* ZnNiMn2 (space group Fm-3m): r²SCAN shear modulus 56 GPa, Young's modulus of elasticity 146 GPa
* V2SnO5 (space group Cmcm): r²SCAN+U mean atomic volume 12.2 Å³/atom
* CrAcGe3 (space group P6_3/mmc): r²SCAN bulk elastic modulus 68 GPa
* CrCo2Ge Heusler alloy, (110) slab: r²SCAN+rVV10 work function φ 4.66 eV
* ZrCr2MgTe5 (space group Pmn2_1): r²SCAN+rVV10 heat of formation -0.72 eV per atom
* ScSiTe3 (space group R-3): r²SCAN+rVV10 mean atomic volume 30.5 Å³/atom
* Mo2YN5 (space group C2): r²SCAN net spin moment 0.00 Bohr magnetons per atom
* WCuNO6 (space group P1): r²SCAN+rVV10 heat of formation -1.24 eV per atom
* OsTl2COBr2F3 (space group P2_1/c): r²SCAN+rVV10 mean atomic volume 21.5 Å³/atom
* FeCs3I3Br2F (space group Pc): r²SCAN+U heat of formation -1.58 eV per atom
* Sb2Te2S (space group R-3m): vdW-DF3-opt2 heat of formation -0.19 eV per atom
* V3NbO10 (space group P-4m2): r²SCAN+rVV10 mean atomic volume 12.8 Å³/atom